(101) surface of α-cristobalite SiO<sub>2</sub> with 4.9 Q³ silanols/nm², band of the Ru-C stretch of CH bonded to two C and Ru (one mode per cell) at the reacting site before the step O-Ru(C5H5)* + H2O + H2O → O-Ru(OH)* + CpH + H2O (earlier: RuCp2 binds at O-H and loses Cp as CpH), supercell cross-section 1.6 nm² | rev-vdW-DF2 | mean length of the stretching bonds: 2.093 Å